First-principles data

crystal; case; functional; remark; result
H-terminated Si(111) (one H per surface Si atom); "band of the antisymmetric Hf-N stretch of N bonded to two C and Hf (mixed with the rock of CH3 bonded to C; one mode per cell) at the reacting site after the step Si-H* + Hf(NEtMe)4 → Si-Hf(NEtMe)3* + HNEtMe, 1.2 nm² cell"; r2SCAN+rVV10; "not checked against measurements; the product may have lower forms"; IR intensity per cell with the field normal to the surface 0.0 km/mol
HfO2 (Pca2₁) doped with Sn at 6.25% of the cation sublattice; (001) film at +2% biaxial strain, one quasi-random Hf30Sn2O64 cell, uniform polarization reversal with oxygen crossing the cation planes, through Pbcm; DFT (LDA); "the same calculation in r2SCAN+rVV10 missed its lab check; real films switch at far lower fields"; "intrinsic Ec from the steepest slope of the path (forward) 16.4 MV/cm; backward-switching intrinsic Ec, from the steepest gradient of the energy–polarization path 16.4 MV/cm"
bare tetragonal SrTiO3(001), TiO2-ended; ordered monolayer of the phosphonic acid C4H11O3P (R-PO(OH)2 → RPO3H* + H*, R = butyl, H* on a surface anion), 3.3 molecules per nm², 1 per cell; r2SCAN+rVV10 on rev-vdW-DF2 geometries; "this kind of calculation missed its lab check; such changes were mostly too negative"; change in work function after coating, taken as the vacuum-level step with band bending neglected -0.82 eV
B-O bond-breaking reaction in wet etching of borosilicate glass (modeled as a BF2-OSi(OH)3 cluster) by aqueous H2PO4⁻; 3 further explicit waters, etchant at 1 mol/L, associative path; r2SCAN-D4/SMD//B3LYP-D4; "this method missed its lab check; the change with temperature is unreliable; rough, as its top isn't a saddle"; "log10 of the pseudo-first-order Eyring rate constant per bond in s⁻¹ at 80 °C and 1 mol/L etchant 2.7; log10 of the pseudo-first-order Eyring rate constant per bond in s⁻¹ at 160 °C and 1 mol/L etchant 4.8"